Q: What does r2SCAN on PBEsol geometries give for randomly placed Ni vacancies in Ni3Al [Pm-3m] (12.0 per 100 lattice sites, or 16% of the Ni sites, begun with parallel moments) (remark: any ferromagnetism of this host is weak, and may not be real; a cell changed shape, which a film might not allow; this functional tends to overestimate metals' moments)?
A: The mean absolute value of the on-site magnetic moments mi is 0.17 μ_B and the maximum absolute atomic magnetic moment is 0.44 μ_B.

Q: What does LDA on PBEsol geometries give for Co randomly substituted for Si in orthorhombic dicobalt silicide [Pnma] (36% of Si sites or 12.0 defects per 100 total sites, initial magnetic moments parallel) (remark: any ferromagnetism of this host is weak, and may not be real)?
A: The mean absolute value of the on-site magnetic moments mi is 0.73 μ_B and the maximum absolute atomic magnetic moment is 1.64 μ_B.